First-principles data

formula  symmetry  case  method  mean density of states in a window of roughly ±0.2 eV centred on E<sub>F</sub> [states/eV per atom]
monoclinic ordered Hf<sub>0.5</sub>Zr<sub>0.5</sub>N(010)  No. 12  6.5 Å film  revPBE  0.453